DFT results

Q: What does HSE06 give for a substitutional N impurity at the Te site in cubic Nb₃Te in Pm3̄n, #223 (1 in 8)?
A: The substitutional energy is 3.33 eV.

Q: What does PBEsol give for a substitutional Au impurity at the Cu site in tetragonal CuAl₇ in P4/mmm, #123 (1 in 4)?
A: The substitutional energy is -0.44 eV.

Task: estimate the PBEsol result for a substitutional Te impurity at the P site (site 5 of 5) in rhombohedral InGa₂B₂P₅ in R3m, #160 (1 in 15).
Answer: substitutional energy 1.82 eV

Task: estimate the r2SCAN result for a substitutional Pb impurity at the Si site in orthorhombic La₂AlSi in Pmc2₁, #26 (1 in 8).
Answer: substitutional energy 0.26 eV

Q: What does PBEsol give for a substitutional Ag impurity at the In site in monoclinic In₂Ge₂O₇ (1 in 6)?
A: The substitutional energy is 5.11 eV.

Task: estimate the r2SCAN+D4 result for a substitutional C impurity at the N site in monoclinic Ga₄NP₂As in Cm, #8 (1 in 4).
Answer: substitutional energy 1.87 eV

Q: What does r2SCAN give for a substitutional Fe impurity at the Pt site (site 3 of 3) in orthorhombic Y₂TaPt₄Ge₃ in C222, #21 (1 in 12)?
A: The substitutional energy is 1.88 eV.

Q: What does MS1 give for a substitutional W impurity at the Sn site in rock-salt SnSe in Fm3̄m, #225 (1 in 16) (remark: doubtful: it includes the strain energy of another functional's geometry)?
A: The substitutional energy is 3.55 eV.

Task: estimate the PBEsol result for a substitutional Cd impurity at the Zn site in B3 ZnO (1 in 16).
Answer: substitutional energy 1.08 eV

Q: What does optB88-vdW give for Ag substituting for Cu in TiCuAl in I4mm (1 in 9) (remark: doubtful: it includes the strain energy of another functional's geometry)?
A: The substitutional energy is 0.57 eV.

Task: estimate the HSE06 result for a substitutional Ge impurity at the Bi site (4-fold site) in orthorhombic Ba₂Pd₄SbBi₃ in C222, #21 (1 in 9).
Answer: substitutional energy 0.01 eV

Task: estimate the MACE-MPA-0 (machine-learned potential) result for a substitutional Se impurity at the S site in thiospinel Lu₂FeS₄ (1 in 16).
Answer: substitutional energy 0.35 eV

Task: estimate the MACE-MPA-0 (machine-learned potential) result for a substitutional Na impurity at the Ag site in orthorhombic Ba₂AgO₃ in Immm, #71 (1 in 5).
Answer: substitutional energy -1.46 eV

Task: estimate the MACE-MPA-0 (machine-learned potential) result for a substitutional Pb impurity at the Bi site (site 2 of 3) in monoclinic Sc₃Bi₂Se in C2/m, #12 (1 in 12).
Answer: substitutional energy 0.63 eV

Q: What does N12 give for a substitutional Mn impurity at the Al site in D0c Pt₃Al (1 in 8) (remark: doubtful: it includes the strain energy of another functional's geometry)?
A: The substitutional energy is 2.37 eV.

Task: estimate the BEEF-vdW result for a substitutional Cu impurity at the Hg site in tetragonal AgHg₂GaTe₄ in I4̄2m, #121 (1 in 8) (remark: doubtful: it includes the strain energy of another functional's geometry).
Answer: substitutional energy 0.19 eV

Q: What does HSE06 give for a substitutional I impurity at the S site (site 3 of 3) in enargite-type Cu₃SbS₄ (1 in 16)?
A: The substitutional energy is 1.13 eV.

Q: What does HSE06 give for Sb on a lattice site (14-fold site) in A15 Cr (1 in 32) (remark: doubtful: it includes the strain energy of another functional's geometry)?
A: The substitutional energy is 1.37 eV.

Q: What does vdW-DF2 give for Sn substituting for Sb (3-fold site) in Ra3Mg2Sb4 in C2/m (1 in 16) (remark: doubtful: it includes the strain energy of another functional's geometry)?
A: The substitutional energy is 1.37 eV.

Task: estimate the r2SCAN result for a substitutional Br impurity at the Te site (site 1 of 2) in trigonal Zn₄S₂SeTe in P3m1, #156 (1 in 8).
Answer: substitutional energy 0.60 eV

Task: estimate the LDA result for a substitutional Sb impurity at the Se site in tetragonal NiCo₂Se₄ in I4₁/amd, #141 (1 in 16) (remark: doubtful: it includes the strain energy of another functional's geometry).
Answer: substitutional energy 0.81 eV

Task: estimate the PBEsol result for a substitutional Ru impurity at the Co site in a sheet of CoO₂ (1 in 12) (remark: doubtful).
Answer: substitutional energy 0.22 eV

Task: estimate the r2SCAN+SOC result for a substitutional Hg impurity at the Ag site in monoclinic Au₆Ag₂Zn₃ in C2/m, #12 (1 in 6) (remark: doubtful: it includes the strain energy of another functional's geometry).
Answer: substitutional energy 0.31 eV

Q: What does r2SCAN+rVV10 give for a substitutional Fe impurity at the Mo site (next to 1 S, 2 Se and 3 Te) in monoclinic Mo₃S₂SeTe₃ in Cm, #8 (1 in 15)?
A: The substitutional energy is 2.32 eV.

Q: What does PBEsol give for a substitutional Cl impurity at the Te site in hexagonal Zr₂N₂Te in P6₃/mmc, #194 (1 in 6)?
A: The substitutional energy is -1.24 eV.

Q: What does revTPSS give for a substitutional Sb impurity at the As site in monoclinic Zn₂Si₂P₃As in C2, #5 (1 in 4) (remark: doubtful: it includes the strain energy of another functional's geometry)?
A: The substitutional energy is 0.87 eV.

Q: What does PBEsol give for a substitutional Pb impurity at the Mg site in trigonal Ca₂MgCu₂ in P3̄m1, #164 (1 in 6)?
A: The substitutional energy is 0.02 eV.

Q: What does r2SCAN give for Sr substituting for Ca (6-fold site) in Ca2LaRuO6 in Pc (1 in 8) (remark: not the ground state)?
A: The substitutional energy is 0.97 eV.

Q: What does r2SCAN+SOC give for a substitutional Hf impurity at the Zr site in tetragonal ZrIr₅P in P4/mmm, #123 (1 in 4)?
A: The substitutional energy is -0.20 eV.

Task: estimate the SevenNet-l3i5 (machine-learned potential) result for a substitutional Ga impurity at the B site in tetragonal Ta₂FeB₂ in P4/mbm, #127 (1 in 12) (remark: doubtful: it relaxed to a cell whose proportions differ from the given one's by over 8%).
Answer: substitutional energy 2.86 eV

Q: What does HSE06 give for a substitutional Ge impurity at the In site in tetragonal Sc₃In₂Al in P4/mmm, #123 (1 in 8)?
A: The substitutional energy is 0.04 eV.

Q: What does PBEsol give for a substitutional Fe impurity at the Pt site in cubic PtCu₃ in Pm3̄m, #221 (1 in 8)?
A: The substitutional energy is 1.30 eV.